PdBaTe, (110)-oriented slab, slab thickness of about 11 Å, indexed in the ordered cell, Ba atoms nearest the surface replaced with Sr by HISS => calculated smallest direct gap 1.292 eV
NbLa<sub>2</sub>MgO<sub>6</sub> (space group #148), (11-20) surface plane, t<sub>film</sub> = 11.4 Å by hybrid DFT (HSE06) => calculated smallest direct gap 1.268 eV